Calculated properties

Crystal, Space group, Case, Method, Remark, Result
Zr-Pt compound Zr₃Pt₄, R-3, "(11-20) face, terminated by a half-occupied layer of Pt over Zr", r²SCAN, -, work function φ 4.09 eV
titanium zinc nitride (Ti₂ZnN), P6₃/mmc, "Vac_{Ti}[0], in the titanium-rich limit", r²SCAN, -, defect formation enthalpy ΔH_f 3.42 eV
SrCaSn, Pnma, N on Sn's site, r2SCAN with HSE06 band edges, -, E(+/0) - E_VBM 0.39 eV; E_CBM - E(+/0) 0.28 eV
Ca7NbSi4O17F, Pc, "interstitial H, in the growth that favours it most", r2SCAN with HSE06 band edges, further charges may be stable, formation energy E_f of the defect with charge +1 for a Fermi level at the top of the valence band -1.67 eV; formation energy E_f of the defect with charge -1 for a Fermi level at the top of the valence band 6.33 eV
Si₂Se, Cmcm, -, r2SCAN+rVV10 with HSE06 band edges, -, Fermi-level limit for hole doping measured upward from the top of the valence band -0.97 eV; n-type doping limit below the CBM -1.05 eV
ErPtAl, Pnma, "(001) surface, ending in Er over Pt", r²SCAN, -, outward relaxation of surface Er atoms relative to the slab center -0.08 angstrom
high-pressure clinoenstatite (MgSiO3), C2/c, "Si on Mg's site, site 4e at 0 0.1 0.25", r2SCAN with HSE06 band edges, further charges may be stable, emission FWHM at room temperature for hole capture in charge state 0 0.89 eV
magnesium tungsten oxide (Mg₄W₂O₉), C2/c, "(001) face, terminated by Mg over 3 O", r2SCAN+U, -, local moment on the tungsten atoms nearest the surface 0.38 μB